Computed values

Ba3Zn3Bi4 (Cm) | r2SCAN meta-GGA | formation energy: -0.66 eV per atom
WMo2B2 (Cmmm) | r2SCAN meta-GGA | formation energy: -0.37 eV per atom